Calculated properties

Calculations on platinum atoms randomly occupying titanium lattice sites in orthorhombic titanium disilicide [No. 70] (11.9 defects per 100 lattice sites, i.e. 36% of the Ti sublattice, static lattice, directionally averaged) with PBEsol + Kubo-Greenwood (remark: many defects may have changed form on relaxing; a cell changed shape, which a film might not allow) yield a residual resistivity of 217 μΩ cm and a residual resistivity per defect concentration of 18 μΩ cm per % of sites.

With r²SCAN + Kubo-Greenwood on PBEsol geometries, we obtain for arsenic atoms randomly occupying ruthenium lattice sites in hexagonal elemental ruthenium [No. 194] (3.1 defects per 100 lattice sites, static lattice, directionally averaged) a residual resistivity of 26.4 μΩ cm and a residual resistivity per defect concentration of 8.4 μΩ cm per % of sites.